Formula	Space group	Method	Remark	Result
Mn2SnV3(PO4)6	P1	r²SCAN+U	-	gap slope with pressure -3.8 meV/GPa; calculated gap slope with log volume 0.54 eV; calculated least direct gap slope with log volume 0.52 eV; log moment slope with log volume 0.13; hydrostatic bulk modulus 142 GPa
orthorhombic RhPdB	Fdd2	r2SCAN	-	elastic constant (C44) 27.4 GPa; elastic constant (C55) 130 GPa; elastic constant (C66) 55.7 GPa
MnCrTe4	P2/m	r²SCAN+rVV10	metallic, and in good metals electrons carry most of the heat	bulk over shear modulus 2.57; longitudinal sound speed 2.94 km/s; transverse sound speed 1.49 km/s; mean sound speed 1.67 km/s; Debye temperature 167 K; minimum lattice thermal conductivity 0.37 W/(m K)
orthorhombic Sc4ZrIn	Pmmm	r2SCAN	-	Curie temperature 127 K; mean field temperature 176 K; Curie Weiss temperature 176 K; magnon bandwidth 335 meV